Calculated properties

Calculations on the reaction HCO* → CO* + H* on Al/Cu-terminated η2-CuAl(001) (axes b < c < a) with optB88-vdW//rev-vdW-DF2 (remark: the same calculation in rev-vdW-DF2 missed its lab check) yield a reaction barrier measured from the adsorbed reactant of 0.87 eV.

Calculations on CHCCH(O)CHCCH* → CHCCHCH(O)CC* + H* on Rh(100) with r²SCAN+rVV10//rev-vdW-DF2 (remark: the same calculation in rev-vdW-DF2 missed its lab check) yield a reaction barrier measured from the adsorbed reactant of 0.88 eV.

Calculations on the reaction Mo((CH3)3CN)2(CH3NCH2)(N(CH3)2)* → Mo((CH3)3CN)2(N(CH3)2)* + CH3NCH2* on Mo/Si-terminated tetragonal MoSi2(110) with optB88-vdW//rev-vdW-DF2 (remark: the same calculation in rev-vdW-DF2 missed its lab check; the barrier may be too low, as DFT didn't follow the whole path) yield a reaction barrier measured from the adsorbed reactant of 0.37 eV.

With r²SCAN+rVV10//rev-vdW-DF2, we obtain for the formation of SiCl2SiCl3* and Cl* from Si2Cl6* on the Co/Si-terminated CoSi(100) slab at an initial coverage of 13.7 Si* per nm² (1.17 nm² cell) (remark: the same calculation in rev-vdW-DF2 missed its lab check on clean surfaces' barriers; the slab's lower magnetic state isn't used) a reaction barrier measured from the adsorbed reactant of 0.48 eV and a transition-state energy referenced to the vapor-phase reactant of -0.15 eV.

With r²SCAN+rVV10//rev-vdW-DF2, we obtain for splitting of CH2CH(CH)O* into co-products CH2CHO* and CH* on the (111) face of platinum (remark: the same calculation in rev-vdW-DF2 missed its lab check) a reaction barrier measured from the adsorbed reactant of 0.53 eV.

Calculations on N(CH3)2 ligand loss from adsorbed Al(N(CH3)2)2, Al(N(CH3)2)2* → Al(N(CH3)2)* + N(CH3)2*, on the Al-terminated Ni2Al3(10-11) surface with RPBE//rev-vdW-DF2 yield a reaction barrier measured from the adsorbed reactant of 0.73 eV.

With r²SCAN+rVV10//rev-vdW-DF2, we obtain for scission of surface-bound CH3OH into surface-bound CH3 and OH on the Al/Ru termination of RuAl(110) (remark: the same calculation in rev-vdW-DF2 missed its lab check; the path may rise further; only an estimate, as no saddle converged; the slab's lower magnetic state isn't used) a reaction barrier measured from the adsorbed reactant of 0.70 eV and a transition-state energy referenced to the vapor-phase reactant of -0.12 eV.

With rev-vdW-DF2, we obtain for the reaction SiH3CH3* → CH3* + SiH3* on Ru/Si-terminated CsCl-type RuSi(110) precovered with 7.2 Cl per nm² (0.97 nm² cell) (remark: this method missed its lab check on clean surfaces' barriers; the layer rearranges into a higher form than its reference, and a lower one may exist; the barrier may be too high, as the path starts above the reactants' lowest state; the surface itself rearranges) a reaction barrier measured from the adsorbed reactant of 1.52 eV.